[r2SCAN meta-GGA] monoclinic GaAlB2P4 (space group Cm), (010) surface, 3.5 Å film: average nearest-neighbor distance ⟨d_NN⟩ = 1.985 angstrom, distance between the top and bottom atomic planes of the slab = 2.709 angstrom, minimum interatomic distance = 1.861 angstrom
[BEEF-vdW] ScZnIn (space group P63mc), (11-20) surface, 8.9 Å film: vacuum work function = 4.46 eV
[AM05] cubic Nb6SnPb (space group Pm-3): calculated energy gap = 0.00 eV
[DFT (PBEsol)] monoclinic Ti3SiGe5 (space group C2): density of states within about 0.4 eV of the Fermi energy = 0.443 states/eV per atom, enthalpy of mixing ΔH_mix from the P6222 end members TiSi2 and TiGe2 = 10.27 meV per atom
[DD-RSH-CAM] Rb5AgSb2 (space group R-3m), neutral Sb vacancy, 32-atom cell (remark: doubtful): calculated width of the largest electronic gap close to E_F = 0.807 eV, net spin magnetization integrated over the cell = 1 μB
[DFT-LDA] tetragonal Mg2TiAu3 (space group P4/mmm): magnetization M = 0.12 μB per atom
[DFT (PBEsol)] orthorhombic Ag3SnSe4 (space group Fmm2): calculated energy gap = 0.00 eV
[r2SCAN meta-GGA] AcZn2VN4 (space group I-42m), (100) surface, 13.4 Å film: electron affinity χ = 4.20 eV
[HSE06 hybrid DFT] tetragonal Y5SnS4 (space group I4/m): density of states within about 0.4 eV of the Fermi energy = 0.340 states/eV per atom
[DFT (PBEsol)] tetragonal Ca2IrCuN (space group P4/mmm), neutral B interstitial, 30-atom cell, from the pure elements: E_f = 0.47 eV
[DFT (PBEsol)] Au3Sn2Bi2 (space group C2/m), As substituting for Bi, 25% As: density of states within about 0.4 eV of the Fermi energy = 0.417 states/eV per atom
[vdW-DF-cx] cuprite Cu2O, Pt atom occupying a Cu lattice site, 1 in 16 (remark: doubtful: it includes the strain energy of another functional's geometry): substitution energy E_sub = 0.99 eV